Calculated properties

We ran DFT (PBEsol) on Ba2Cu3 in R-3m and found that its lowest q = 0 optical phonon frequency ν_opt (minus sign if imaginary) is 62.82 cm⁻¹, its c-axis electron-phonon resistivity at 300 K is 28.49 uOhm cm, its electron-phonon mass enhancement parameter λ is 0.318 and its average distance an electron travels between collisions at 300 K is 7.223 nm.
When Ti2ZnPb in P4/mmm is calculated with PET-MAD-S 1.6 (machine-learned potential), the lowest q = 0 optical phonon frequency ν_opt (minus sign if imaginary) is 117.1 cm⁻¹.
When K2InF5 in P4/mmm is calculated with r2SCAN+D3(BJ)-ATM, the lowest q = 0 optical phonon frequency ν_opt (minus sign if imaginary) is -62.77 cm⁻¹, the orientationally averaged electronic relative permittivity εr,∞ is 1.886, the directionally averaged long-wavelength refractive index is 1.373 and the birefringence (ne − no) is 0.027.
When NiPt2Cu2Ga in P2/m is calculated with MACE-MPA-0 (machine-learned potential), the maximum zone-centre phonon frequency ω_max of the modelled cell is 229.8 cm⁻¹ and the ΔE_mix vs. Cmmm Ni3Cu2Ga and Cmmm Pt3Cu2Ga is -19.12 meV per atom.
We ran DFT (PBEsol) on huanzalaite (MgWO4) (remark: without LO-TO splitting) and found that its highest optical phonon frequency at Γ is 902 cm⁻¹. In the lab, it shows a highest zone-centre phonon of 916.8 cm⁻¹ (wolframite, highest Raman-active mode (Ag); infrared modes not listed, Raman spectroscopy).
When ordered MgTe0.75Se0.25 in Pmm2 is calculated with r2SCAN meta-GGA, the orientationally averaged electronic relative permittivity εr,∞ is 4.830 and the directionally averaged long-wavelength refractive index is 2.198.
When Ta3W2 in I4/mmm is calculated with HSE06 hybrid DFT, the DOS within ~0.2 eV of EF is 0.748 states/eV per atom.
We ran HSE06 hybrid DFT on HfSi3O8 in C2/m and found that its computed band gap is 5.3 eV.
We ran r2SCAN+SOC on Sc2AlSiGe in Imm2 and found that its volume is 18 Å³/atom.
We ran HSE06 hybrid DFT on NiPdIn4 in P4/mmm and found that its volume is 21 Å³/atom.
We ran BEEF-vdW on Hf3TaCN3 in P4/mmm and found that its formation energy from the elements is -1.4 eV atom⁻¹.
We ran DFT (PBEsol) on BeZn4S4Se in R3m and found that its volume is 19 Å³/atom.
When HfPt3S8 in P-3m1 (on the lattice of TiPt3S8) is calculated with HSE06+D3(BJ), the computed Eg^dir is 1.550 eV.
We ran DFT (PBEsol) on Ba2CdO3 in C2/c and found that its volume is 19 Å³/atom.
When Rb2Sc2F4Br3Cl in I4mm (-3% biaxial strain in the (001) plane) is calculated with DFT (PBEsol), the strain-induced change in total energy is 19.05 meV per atom and the ⟨σ∥⟩ (tension positive) is -4.468 GPa.
We ran LDA (VWN) on ZnHfN2 in P3m1 and found that its computed Eg^dir is 2.467 eV.
We ran DFT-LDA on Mg2GaSbN4 in Pmn2_1 (remark: doubtful: it includes the strain energy of another functional's geometry) and found that its formation energy from the elements is -0.6 eV atom⁻¹.
We ran vdW-DF3-opt1 on SrCaCu2Ga2 in P-3m1 and found that its volume is 21 Å³/atom.
When InGa3N3As in Cm (+3% biaxial strain in the (010) plane) is calculated with HISS, the DOS within ~0.2 eV of EF is 0.034 states/eV per atom, the strain-induced change in total energy is 24.86 meV per atom and the ⟨σ∥⟩ (tension positive) is 8.828 GPa.
When Ti2GaGe3 in Amm2 (+1.6% biaxial strain in the (001) plane) is calculated with DFT (PBEsol), the volume is 16 Å³/atom.
When Nb4InSiC2 in P-6m2 (on the lattice of Nb4InGaC2) is calculated with WC, the DOS within ~0.2 eV of EF is 0.477 states/eV per atom.
We ran PET-OMat-S (machine-learned potential) on Fe4Ga3 in I4/mmm (on the lattice of Fe4Al3) (remark: without LO-TO splitting) and found that its highest optical phonon frequency at Γ is 271 cm⁻¹.
When CaSb2S3O in Cm is calculated with r2SCAN+D3(BJ)-ATM, the orientationally averaged electronic relative permittivity εr,∞ is 6.065 and the directionally averaged long-wavelength refractive index is 2.463.
We ran HSE06 hybrid DFT on NbMo2Rh in Ama2 and found that its computed band gap is 0.0 eV.